Simulation summary

Compound  Symmetry  Functional  Resistivity ρ at 300 K [μΩ·cm]
La2Zn7In  P-4m2  r2SCAN  36.0